DFT results

Crystal; System; Theory; Excess potential energy over the defect-free crystal at t = 293.67 fs [eV]
Si3N4 (silicon nitride); N PKA, β-Si3N4 structure, off the threefold axes, bonded to 3 Si, 182-atom cell at 0 K, kicked along [-0.03 -0.1 0.13 1], 60° from pointing at a bonded neighbour, on a line that passes 0.3 Å from the Si atom 3.4 Å ahead, one trajectory after a recoil of 56.3 eV; r2SCAN molecular dynamics; 21.63